Calculated properties

1. Ba5SnTe6 (space group C2/m, no. 12), self-localized hole: r2SCAN+rVV10 polaron self-trapping energy 0.27 eV, trap level above the valence band edge 0.62 eV, lattice deformation energy 0.35 eV
2. Cd2HgMgS4 (space group I-42m, no. 121), self-localized hole: r2SCAN+rVV10 (remark: no self-trapped carrier was found) polaron self-trapping energy 0.00 eV
3. chalcopyrite AgGaSe2, self-localized electron: r2SCAN+rVV10 (remark: no self-trapped carrier was found) polaron self-trapping energy 0.00 eV
4. Y2OS2 (space group P21/c), self-trapped electron: r2SCAN polaron self-trapping energy 0.14 eV, energy level below the conduction band minimum 0.64 eV, lattice deformation energy 0.50 eV
5. rutile HfO2 (space group P42/mnm), self-trapped electron: r2SCAN polaron self-trapping energy 0.15 eV, energy level below the conduction band minimum 1.00 eV, lattice deformation energy 0.85 eV
6. As2Se2S (space group C2/m), self-trapped electron: r2SCAN+rVV10 (remark: no self-trapped carrier was found) polaron self-trapping energy 0.00 eV
7. witherite (BaCO3) (space group Pnma), self-trapped electron: r2SCAN polaron self-trapping energy 1.01 eV, energy level below the conduction band minimum 3.50 eV, lattice deformation energy 2.49 eV, activation energy for hopping 0.87 eV
8. Mg2P4SiSn (space group I-4, no. 82), self-localized hole: r2SCAN (remark: no self-trapped carrier was found) polaron self-trapping energy 0.00 eV